Calculated properties

transition-state theory on rev-vdW-DF2 with r2SCAN+rVV10's prefactor gives a Mn adatom on bare GaAs(110) (remark: the same calculation in r2SCAN+rVV10 missed its lab check on barriers) a single-path hopping rate in the most favorable direction at 25 °C of 3.6e+06 s⁻¹, a single-path hopping rate in the most favorable direction at 100 °C of 5.3e+07 s⁻¹, a single-path hopping rate in the most favorable direction at 250 °C of 1.1e+09 s⁻¹ and a single-path hopping rate in the most favorable direction at 400 °C of 6.1e+09 s⁻¹.
r2SCAN on HSE06 geometries gives silicon-site nickel (NiSi) in disilicon dinitride oxide [Cmc2₁] (charge +1, spin 5/2, about C1 symmetry, nucleus: Si with 1 O at 1.61 Å and 3 N at 1.71 to 1.74 Å, 3.09 Å from the atom with the most spin, mean of 2 alike) (remark: the isotropic part lacks core polarization) an isotropic hyperfine interaction with the ²⁹Si nucleus of 5.08 MHz and a ²⁹Si anisotropic HFCC A_aniso (A∥ = A_iso + 2A_aniso) of -0.28 MHz.